* tetragonal TiIr3 (I4/mmm, No. 139): PET-OMAD-S (machine-learned potential) formation energy -0.60 eV per atom